Crystal, Space group, Functional, B0 [GPa]
ZnGdRbTe3, Cmcm, r2SCAN+rVV10, 23
Fe5Mn3, Cmmm, r2SCAN meta-GGA, 122
Zr2HfSe6, P-3m1, r2SCAN+rVV10, 35
Mg2GaVN4, Pmn21, r2SCAN meta-GGA, 156
PtCoO4, Fdd2, r2SCAN+U, 199
Bi3Au3Sr, P63/m, r2SCAN+rVV10, 56
C16H20MnN6O8, P-1, r2SCAN+rVV10, 25
Sr6S5, C2/m, r2SCAN+rVV10, 45
Co2YSb2, I4/mmm, r2SCAN meta-GGA, 107
AlMnW, I4mm, r2SCAN meta-GGA, 178
Zn5PtZr6, Immm, r2SCAN meta-GGA, 121
Ni4V3Si4, Immm, r2SCAN meta-GGA, 174